trigonal ZnLuCsF$_{6}$ in P312 by PBEsol -> calculated band gap 5.22 eV
GeSnO2Br2 in P4mm by r2SCAN+rVV10 -> average volume per atom 18.1 Å³/atom
orthorhombic InPdV$_{2}$Nb$_{2}$ in Cmm2 by r²SCAN -> lattice parameter along the a axis 3.368 Å, b-axis length 13.72 Å, lattice parameter c 8.492 Å, volumetric mass density 8.613 g/cm^3, average nearest-neighbor distance ⟨d$_{NN}$⟩ 2.655 Å, minimum distance from Pd to its nearest neighbors 2.674 Å
tetragonal Pt$_{9}$MnHf$_{2}$ in P4/mmm, antiferromagnetic order between adjacent (001) planes by PBEsol -> average DOS within approximately ±0.4 eV of the Fermi level 0.505 states/eV per atom, maximum local spin moment 3.959 μ_B, total energy relative to the ferromagnetically initialized calculation -9.52 meV per Mn atom
cubic Ir$_{7}$Ta in Fm$\bar{3}$m by HSE03 -> calculated band gap 0.00 eV
tetragonal BiAg$_{2}$LaO$_{2}$Se$_{2}$ in P4mm by r²SCAN -> average volume per atom 19.6 Å³/atom
hexagonal Pd$_{6}$CoTa in P$\bar{6}$m2, using the TaNbPd$_{6}$ cell parameters by HSEsol -> calculated band gap 0.00 eV
tetragonal HgPb$_{4}$Se$_{5}$ in I4/mmm by GAM -> average volume per atom 31.8 Å³/atom
rhombohedral In$_{4}$Au$_{2}$Pd in R$\bar{3}$m by PBEsol -> average DOS within approximately ±0.2 eV of the Fermi level 0.373 states/eV per atom
tetragonal Mn$_{2}$LaSr$_{2}$O$_{7}$ in I4mm, ferromagnetic configuration by WC -> magnetic moment per atom 0.58 μB/atom
monoclinic PtCoZr$_{2}$Si$_{2}$ in C2/m by r²SCAN -> E$_{form}$ -0.96 eV atom⁻¹
NpSi2 in C2/c, +3.6% uniaxial strain along [010] by r²SCAN -> average DOS within approximately ±0.4 eV of the Fermi level 0.699 states/eV per atom, maximum local spin moment 3.693 μ_B
orthorhombic Pt$_{2}$Ni$_{3}$Co$_{5}$ in Amm2, applied [010]–[001] shear of +2.25% by HSEsol -> calculated band gap 0.00 eV
tetragonal PdTi in P4/nmm by EAM (force field) -> K$_{0}$ 136 GPa
tetragonal SnAg$_{2}$BeS$_{4}$ in I$\bar{4}$2m by HSE06 -> calculated minimum direct energy gap 1.492 eV
tetragonal Au$_{2}$Cs$_{3}$I in P4/mmm by MACE-MPA-0+D3(BJ) (machine-learned potential) -> E$_{form}$ -0.77 eV atom⁻¹